Simulation summary

formula & system & theory & remark & result \\
\hline
AlBrI$_{2}$* → AlBrI* + I* on the Al-terminated Al$_{3}$Ti(110) surface & - & optB88-vdW//rev-vdW-DF2 & the same calculation in rev-vdW-DF2 missed its lab check & activation barrier relative to the adsorbed reactant 0.03 eV; TS energy vs. gas-phase reactant -2.29 eV \\
CN(ads) → C(ads) + N(ads) on W(110) & - & optB88-vdW//rev-vdW-DF2 & the same calculation in rev-vdW-DF2 missed its lab check & activation barrier relative to the adsorbed reactant 1.48 eV \\
TiSi(210) surface reaction SiHBr$_{2}$* → SiHBr* + Br* (Si-terminated slab, cell edges b < c < a) & - & RPBE//rev-vdW-DF2 & - & activation barrier relative to the adsorbed reactant 0.11 eV \\
the reaction Mo((CH3)3CN)2(N(CH3)2)2(NH)* → Mo((CH3)3CN)2(N(CH3)2)(NH)* + N(CH3)2* on Mo/N-terminated β-Mo2N(001) & - & r2SCAN+rVV10//rev-vdW-DF2 & the same calculation in rev-vdW-DF2 missed its lab check & activation barrier relative to the adsorbed reactant 0.42 eV \\
the reaction Mo(acac)2* → Mo(acac)* + acac* on Mo(110) & acac: acetylacetonate & optB88-vdW//rev-vdW-DF2 & the same calculation in rev-vdW-DF2 missed its lab check; only an estimate, as no saddle converged & activation barrier relative to the adsorbed reactant 1.72 eV \\
reaction Ir(MeCp)(chd)* → Ir(cyclo[C(CH2)CHCHCHCH])(chd)* + H* on Ir(111) precovered with 1.2 (MeCp) per nm² & 1.61 nm² cell, chd: 1,3-cyclohexadiene & RPBE//rev-vdW-DF2 & the reactant is unbound in this method, so this means little & activation barrier relative to the adsorbed reactant 1.14 eV \\
the reaction AlH2F* → AlHF* + H* on Al-terminated RuAl(100) & - & rev-vdW-DF2 & this method missed its lab check & activation barrier relative to the adsorbed reactant 1.08 eV; TS energy vs. gas-phase reactant -1.29 eV \\
the reaction cyclo[C(CH2)CHCHCHCH]* → cyclo[C(CH2)CCHCHCH]* + H* on Pt(111) & - & rev-vdW-DF2 & this method missed its lab check & activation barrier relative to the adsorbed reactant 1.46 eV; TS energy vs. gas-phase reactant -1.89 eV \\
*CH$_{3}$OH → *CH$_{3}$O + *H on the N/Ti-terminated TiN(100) facet & - & optB88-vdW//rev-vdW-DF2 & the same calculation in rev-vdW-DF2 missed its lab check & activation barrier relative to the adsorbed reactant 0.41 eV; TS energy vs. gas-phase reactant -0.38 eV \\
reaction Ru(EtCp)(dmpd)* → Ru(dmpd)* + (EtCp)* on Ru(0001) precovered with 1.3 (EtCp) per nm² & 1.59 nm² cell, dmpd: 2,4-dimethylpentadienyl & optB88-vdW//rev-vdW-DF2 & the same calculation in rev-vdW-DF2 missed its lab check on clean surfaces' barriers; DFT didn't follow the whole path; the saddle is mainly another motion than the bond's breaking & activation barrier relative to the adsorbed reactant 1.19 eV \\
the reaction SiHCH3* → SiCH3* + H* on Si-terminated Mo3Si(110) & - & RPBE//rev-vdW-DF2 & the top lies below the separated reactants or products & activation barrier relative to the adsorbed reactant 0.19 eV \\
surface reaction cyclo[C(CH)CCCHCH](ads) → CHCCHCHCC(ads) on IrSi(011) with Si termination (b < a < c setting) & - & RPBE//rev-vdW-DF2 & the barrier may be too low, as DFT didn't follow the whole path & activation barrier relative to the adsorbed reactant 1.78 eV \\
breakdown of H$_{2}$ already adsorbed on mixed silicon/titanium-terminated Ti$_{5}$Si$_{3}$(0001) into 2 adsorbed hydrogen atoms & - & RPBE//rev-vdW-DF2 & the program warned about an electronic state; its magnetic state may differ from rev-vdW-DF2's; the saddle is mainly another motion than the bond's breaking & activation barrier relative to the adsorbed reactant 0.12 eV \\
*Al(CH$_{3}$)Cl$_{2}$ → *Al(CH$_{3}$)Cl + *Cl on the Al/Ir-terminated IrAl(110) facet & - & r2SCAN+rVV10//rev-vdW-DF2 & the same calculation in rev-vdW-DF2 missed its lab check & activation barrier relative to the adsorbed reactant 0.13 eV; TS energy vs. gas-phase reactant -2.02 eV \\
*CH$_{3}$CH$_{2}$CH$_{3}$ → *CH$_{3}$CH$_{2}$CH$_{2}$ + *H on the Ni/Si-terminated NiSi(111) facet & - & rev-vdW-DF2 & this method missed its lab check & activation barrier relative to the adsorbed reactant 1.17 eV; TS energy vs. gas-phase reactant 0.83 eV \\
elementary step SiCH3* + * → CH3* + Si* on θ-CuAl2(001) with Al termination & - & optB88-vdW//rev-vdW-DF2 & the same calculation in rev-vdW-DF2 missed its lab check & activation barrier relative to the adsorbed reactant 0.90 eV \\
the reaction RhCl(PF3)2* → RhCl(PF3)* + PF3* on Rh(111) precovered with 6.4 CH3 per nm² & 1.57 nm² cell & r2SCAN+rVV10//rev-vdW-DF2 & the same calculation in rev-vdW-DF2 missed its lab check on clean surfaces' barriers; the barrier may be too high, as the path starts above the reactants' lowest state; the slab's lower magnetic state isn't used & activation barrier relative to the adsorbed reactant 0.77 eV; TS energy vs. gas-phase reactant -2.32 eV; transition-state energy relative to that on the clean surface, both referenced to the gas phase 1.36 eV \\
ligand dissociation AlH$_{3}$(N(CH$_{3}$)$_{3}$)* → AlH$_{3}$* + N(CH$_{3}$)$_{3}$* on the Al/Rh-terminated (110) facet of RhAl & - & r2SCAN+rVV10//rev-vdW-DF2 & the same calculation in rev-vdW-DF2 missed its lab check; it probably has a faster way to split & activation barrier relative to the adsorbed reactant 0.99 eV; TS energy vs. gas-phase reactant -2.64 eV \\
the reaction Al(CH3)Cl* → Al(CH3)* + Cl* on Al-terminated γ-TiAl(110) & - & rev-vdW-DF2 & this method missed its lab check & activation barrier relative to the adsorbed reactant 0.15 eV \\
Cl atom transfer from adsorbed SiCl$_{2}$ to the Si-terminated (112) surface of tetragonal MoSi$_{2}$, leaving SiCl* & - & RPBE//rev-vdW-DF2 & - & activation barrier relative to the adsorbed reactant 0.32 eV; TS energy vs. gas-phase reactant -1.10 eV \\
the reaction CoCl* → Co* + Cl* on Co(0001) & - & optB88-vdW//rev-vdW-DF2 & the same calculation in rev-vdW-DF2 missed its lab check; the saddle has no imaginary mode on a rigid slab & activation barrier relative to the adsorbed reactant 0.18 eV \\
*SiHN(CH$_{3}$)$_{2}$ → *SiN(CH$_{3}$)$_{2}$ + *H on the Co/Si-terminated CoSi(100) facet & - & RPBE//rev-vdW-DF2 & the top lies below the separated reactants or products & activation barrier relative to the adsorbed reactant 0.03 eV \\
Si$_{2}$Cl$_{6}$* → SiCl$_{2}$SiCl$_{3}$* + Cl* on the Si-terminated CoSi$_{2}$(111) surface & - & rev-vdW-DF2 & this method missed its lab check & activation barrier relative to the adsorbed reactant 0.85 eV; TS energy vs. gas-phase reactant 0.36 eV \\
HCO* → CO* + H* on the Si-terminated NbSi$_{2}$(10$\bar{1}$2) surface & - & RPBE//rev-vdW-DF2 & the surface itself rearranges & activation barrier relative to the adsorbed reactant 1.14 eV \\
O atom transfer from adsorbed WOCl$_{3}$ to the Si-terminated (112) surface of tetragonal WSi$_{2}$, leaving WCl$_{3}$* & - & rev-vdW-DF2 & this method missed its lab check; the surface itself rearranges; the saddle has no imaginary mode on a rigid slab; further bonds break past the saddle & activation barrier relative to the adsorbed reactant 0.20 eV \\
Ta(NH$_{2}$)I$_{3}$* → Ta(HI)(NH)I$_{2}$* on the N-terminated ε-TaN(10$\bar{1}$1) surface & - & RPBE//rev-vdW-DF2 & the barrier may be far too high, as the path may not begin at the reactant's lowest pose; only an estimate, as no saddle converged & activation barrier relative to the adsorbed reactant 1.64 eV \\
dissociation of adsorbed ScCl$_{3}$ into adsorbed ScCl$_{2}$ and Cl on Al/Sc-terminated Al$_{3}$Sc(111) at a preadsorbed Sc coverage of 10.3 nm⁻² & slab cell with a surface area of 1.16 nm² & rev-vdW-DF2 & this method missed its lab check on clean surfaces' barriers; it may split as it lands & activation barrier relative to the adsorbed reactant 0.39 eV \\
reaction C2H4* → 2 CH2* on Ni-terminated δ-Ni2Si(100) (axes b < a < c) & - & r2SCAN+rVV10//rev-vdW-DF2 & the same calculation in rev-vdW-DF2 missed its lab check & activation barrier relative to the adsorbed reactant 1.72 eV; TS energy vs. gas-phase reactant 0.19 eV \\
the reaction Al(iPr-amd)(C2H5)* → Al(iPr-amd)* + C2H5* on Al/Co-terminated CoAl(110) & iPr-amd: N,N'-diisopropylacetamidinate & RPBE//rev-vdW-DF2 & the top lies below the separated reactants or products & activation barrier relative to the adsorbed reactant -0.10 eV \\
the reaction SiClCH2CHCH2* → SiCH2CHCH2* + Cl* on Si-terminated NiSi2(111) & - & RPBE//rev-vdW-DF2 & - & activation barrier relative to the adsorbed reactant 0.62 eV \\
surface reaction Al(N(CH$_{3}$)$_{2}$)Cl(ads) → AlCl(ads) + N(CH$_{3}$)$_{2}$(ads) on NiAl(110) with Al/Ni termination & - & rev-vdW-DF2 & this method missed its lab check & activation barrier relative to the adsorbed reactant 1.05 eV \\
SiI$_{2}$OC(CH$_{3}$)(CHC(CH$_{3}$)(O))* → acac* + SiI$_{2}$* on the Si-terminated (011) surface of MnP-type RhSi (b < a < c) & acac: acetylacetonate & rev-vdW-DF2 & this method missed its lab check & activation barrier relative to the adsorbed reactant 1.30 eV \\